Calculated properties

crystal & symmetry & system & functional & remark & result \\
\hline
layer-doped Pca21 HfO2 (Al cation fraction 12.5%, adjacent cation planes parallel to the ab plane filled in succession, charge compensated by vacancies on 3.12% of the O sublattice) & - & fully relaxed (zero stress), Hf28Al4O62 supercell, single ferroelectric domain, Voigt axes 1 ∥ long lattice vector and 3 ∥ P counted from fluorite & LDA & not checked against measurements & piezoelectric constant d33,f of a clamped film (along c) -2.78 pm/V \\
Mn at the coincidence interface of Ir(111) with Ti-terminated TiN(111) & - & one solute atom per 1.02 nm², matched at 16:13 surface cells, rotated by 13.9°, TiN strained by 0.8% and 0.8% & RPBE & not checked against measurements; an idealized interface, with no sites tried inside the TiN & segregation energy from a substitutional site in bulk Ir (negative if bound) (most stable site) 0.02 eV \\
H3O⁺-assisted hydrolysis of TaO(OH)2–OTaO(OH)2 (a cluster mimicking Ta2O5) at the Ta–O bond in water & - & hydrolytic pathway, 1 M etchant, 3 added explicit waters & ωB97M-V/C-PCM//B3LYP-D4 & this method missed its lab check; the change with temperature is unreliable; the metal has fewer neighbors than in many solids, so may react far more easily than its film; the metal may hold too few waters; ωB97M-V's barriers on metals are below measured ones; forms with a further bridge, which can be much lower, were left out & log10 of the Eyring rate per bond in s⁻¹ (80 °C, 1 mol/L of etchant) -3.5; log10 of the Eyring rate per bond in s⁻¹ (160 °C, 1 mol/L of etchant) -0.4 \\
(0001)-oriented β-Si3N4 functionalized with OH (6.0 nm⁻²) and NH (6.0 nm⁻²) & - & ordered monolayer of the silanetriol C18H40O3Si (O-H* + R-Si(OH)3 → O-Si(OH)2R* + H2O, R = octadecyl), packing density 4 molecules/nm², 2 per supercell & rev-vdW-DF2 & not checked against measurements; the silanes aren't cross-linked & reaction energy per molecule (from the uncoated surface and the gas, negative if favourable) -1.78 eV; reaction energy per area (from the uncoated surface and the gas, negative if favourable) -7.1 eV/nm² \\
Al(NMe2)3 adsorbed on Si(100)-(2×1), with one Cl on each dimer atom & - & coverage 0.85 per nm², reacted: AlC6H18N3Cl (with Cl from the surface, on Si) & r2SCAN+rVV10 & not checked against measurements; counts from the monomer, though the vapour can be largely dimers; other products may be lower & reactive adsorption energy from the gas (negative if exothermic) -0.95 eV \\
monoclinic Ga1 In1 O4 Zn1 & P2/m & Zn antisite on the Ga site, Ga and Zn ordered in rows, charge +1, spin 1, about Cs symmetry, nucleus: O with 2 Ga at 1.91 to 2.15 Å and 2 Zn at 1.97 to 2.01 Å, 2.61 Å from the atom with the most spin, mean of 2 alike & HSE06 & - & isotropic ¹⁷O hyperfine coupling a -7.18 MHz; axial ¹⁷O hyperfine coupling b (A∥ = a + 2b) -7.26 MHz; net spin on the atom (in its Voronoi cell) 0.082 electrons; net s spin on the atom (in its PAW sphere) 0.002 electrons; net p spin on the atom (in its PAW sphere) 0.075 electrons \\
tetragonal Al2 Cu1 & I4/mcm & Cu–vacancy pair on the Al sublattice & RPBE & not checked against measurements & binding energy (positive if they attract) (Al vacancy and Cu on Al's site) 0.10 eV \\
tetragonal (P4mm) BaTiO3(001) sandwiched between short-circuited Ag(001) electrodes & - & 17 cation planes thick, ending in BaO, fcc Ag strained to fit the film, abrupt single-domain model & RPBE on r2SCAN+rVV10 geometries & the same calculation in HSE06 missed its lab check; sensitive to the k-mesh & electron barrier (interface that the polarization points away from) 1.13 eV; electron barrier (interface that the polarization points toward) 0.38 eV; hole barrier (interface that the polarization points away from) 0.75 eV; hole barrier (interface that the polarization points toward) 1.51 eV \\
P42/mnm SnO2 containing 8.6×10²⁰ H atoms/cm³ in place of 1.56% of the O atoms & - & neutral dopants in a periodic supercell, undoped r2SCAN lattice parameters, without SOC & r2SCAN & not checked against measurements & dopant scattering potential for electrons (rms matrix element times cell volume, between states 0.66 Å⁻¹ apart and 1.28 eV from the band edge) 190 eV Å³ \\
monoclinic Hf1 O4 Zr1 & Pc & interstitial N, polar orthorhombic phase, Hf and Zr in alternate (001) planes, charge 0, spin 1/2, about C1 symmetry, nucleus: O with 1 N at 1.34 Å, 2 Zr at 2.10 to 2.16 Å and 1 Hf at 2.74 Å, 1.34 Å from the atom with the most spin & r2SCAN on HSE06 geometries & in a test radical the isotropic part was over 25% off the all-electron value & isotropic ¹⁷O hyperfine coupling a -30.3 MHz; axial ¹⁷O hyperfine coupling b (A∥ = a + 2b) -32.6 MHz \\
the gas-phase dissociative electron attachment e⁻ + V(SiH3)Cl3 → V(SiH3)Cl2⁻ + Cl & - & - & r2SCAN-D4//ωB97X-D3(BJ) & not checked against measurements & thermochemical threshold energy at 0 K 1.18 eV \\
ZrF4(100) in the β phase & - & ligand transfer F* + Sn(acac)2 → acac* + SnF(acac), which hands acac to a top Zr atom (originally bonded to 6 F), cell area 1.54 nm² & r2SCAN+rVV10 & - & zero-point correction to the activation barrier (from the adsorbed state) -0.01 eV; zero-point correction to the transition-state energy (relative to the separated reactants) 0.00 eV; zero-point correction to the adsorption energy before reaction 0.01 eV; zero-point correction to the reaction energy (from the separated reactants to the separated products) 0.01 eV \\
a free-standing (101) film of 6 cation layers cut from tetragonal (P42/nmc) ZrO2 & - & indexed on a 3.6 × 3.6 × 5.2 Å cell, bare, doped with 1 La for Zr and 1 interstitial H per 45 Å² cell, dopants in the second cation layer & PBEsol on r2SCAN+rVV10 geometries & not checked against measurements & solution energy (taking up hexagonal La2O3 and H2O and giving off monoclinic ZrO2) -0.245 eV per La; change on doping in the vacuum-level step (face near the dopants minus far face) 0.01 eV \\
clean InP(110) & - & reaction As2(g) → As2* (adsorption of a growth species), 1.47 nm² cell & r2SCAN+rVV10 & not checked against measurements & adsorption energy (negative if bound) -1.32 eV \\
bare C54-TiSi2(001) & - & surface Ti atom (bonded to 8 Si, and to Cl of the adsorbate; 0.1 Å above the adsorbate-free surface's top heavy atom) beside intact adsorbed AlMe2Cl, coverage 0.64 per nm² & PBEsol ΔSCF on r2SCAN+rVV10 geometries & its lab check passed, but had no case like this; the thin slab distorts; the surface is metastable, as it has a lower form; at best metastable, as a reacted form is lower & core-level Ti 2p3/2 binding-energy shift (relative to the substrate's own line) 0.68 eV \\
trigonal Cu1 Ni1 Sb2 & P-3m1 & r²SCAN geometry & LAK + Boltzmann transport with a constant mean free path & the same calculation in r2SCAN missed its lab check; the mean Hall coefficient's sign depends on the scattering that is assumed & ordinary weak-field Hall coefficient at 295 K (negative if electron-like) (field along a) 1.43 ×10⁻¹⁰ m³/C; ordinary weak-field Hall coefficient at 295 K (negative if electron-like) (field along c) 1.57 ×10⁻¹⁰ m³/C; ordinary weak-field Hall coefficient at 295 K (negative if electron-like) (averaged over directions) 1.48 ×10⁻¹⁰ m³/C \\
CaCu5-type YCu5 & - & - & RPBE + Boltzmann transport & the same calculation in r2SCAN missed its lab check & electron mean free path at 295 K, as ρλ over the phonon-limited resistivity (along a) 10.2 nm; electron mean free path at 295 K, as ρλ over the phonon-limited resistivity (along c) 10.6 nm; current-weighted electron mean free path at 295 K (along a) 10.8 nm; current-weighted electron mean free path at 295 K (along c) 11.1 nm \\
N(CH3)2 adlayer on Si-terminated TaSi2(10-12) & - & A = 1.53 nm² & rev-vdW-DF2 & the surface itself rearranges; a forced packing, past saturation; may be far too high, as forms that rebuild the surface were set aside & work function (7.9 per nm²) 2.95 eV; mean Bader charge per adsorbate (7.9 per nm²) -0.81 e \\
bcc Mo Σ11 (113)[1-10] symmetric tilt grain boundary containing Cl & - & energetically preferred site, 0.99 nm² of boundary area per solute atom & r2SCAN & - & shortest Cl-Mo distance from the solute 2.33 Å; Bader charge of the Cl solute -0.90 e; Voronoi volume of the Cl solute 14.9 Å³ \\
amorphous indium gallium zinc oxide with an atomic ratio of In:Ga:Zn = 4:2:3 & - & O atom (bonded to 1 In and 3 Zn; 3.61 Å from the defect) at an O vacancy (charge 0; the missing O was bonded to 1 In, 1 Ga and 1 Zn; nearest metals Ga at 1.6 Å, Zn at 1.7 Å, In at 2.3 Å, In at 3.0 Å and Zn at 3.1 Å) & r2SCAN & such values missed their lab check; a learned potential made the glass & quadrupole coupling C_Q of ¹⁷O 2.49 MHz; field-gradient asymmetry η 0.78 \\
5-layer stack of BN in Ab Ca Bc Cb Bc stacking & - & stacking listed bottom to top, anions in uppercase & LDA & not checked against measurements & mean electrostatic potential at layer 2's atoms minus layer 1's (from the bottom) -131.2 mV; mean electrostatic potential at layer 3's atoms minus layer 2's (from the bottom) -145.3 mV; mean electrostatic potential at layer 4's atoms minus layer 3's (from the bottom) -2.6 mV; mean electrostatic potential at layer 5's atoms minus layer 4's (from the bottom) -17.0 mV \\
gas-phase reaction Se(NEtMe)2 + H2O → Se(NEtMe)(OH) + HNEtMe & - & - & transition-state theory on CCSD(T)//PBE0-D3(BJ) & not checked against measurements; the barrier from the reactants' complex may be much higher & log10 of the rate per molecule in s⁻¹ under 100 Pa of the co-reactant (200 °C) -12.1; log10 of the rate per molecule in s⁻¹ under 100 Pa of the co-reactant (300 °C) -9.6; log10 of the rate per molecule in s⁻¹ under 100 Pa of the co-reactant (400 °C) -7.9 \\
gas-phase reaction [B(NH2)3]2 → 2 B(NH2)3 & - & - & PBE0-D3(BJ) & not checked against measurements; the dimer is a loose pair & dissociation enthalpy at 298 K 16.9 kJ/mol; reaction entropy at 298 K and 1 bar 153 J/(mol K) \\
rupture of the silicon–oxygen bond of the low-k organosilicate model compound Si(CH3)3-OSiH3 by the HF2⁻ anion in an aqueous medium & - & 1 M etchant, 3 more waters treated explicitly, associative channel & DLPNO-CCSD(T)/CBS//B3LYP-D4 plus ωB97M-V/SMD solvation & this method missed its lab check; the change with temperature is unreliable & log10 of the Eyring rate per bond in s⁻¹ (80 °C, 1 mol/L of etchant) -1.4 \\